Task: estimate the r2SCAN+rVV10 result for a single Co adatom on the Mo(110) surface alloy with 25 at.% Sb in the outermost layer (remark: the adatom is metastable, as it's lower once it enters or rearranges the surface; functionals disagree on its spin; the added element's arrangement is assumed).
Answer: distance to the nearest Mo atom (at its lowest site) 2.46 Å, height above the clean surface's outermost atom (at its lowest site) 1.23 Å, Bader charge (at its lowest site) -0.15 e and magnitude of its Hirshfeld spin moment (at its lowest site) 1.99 μB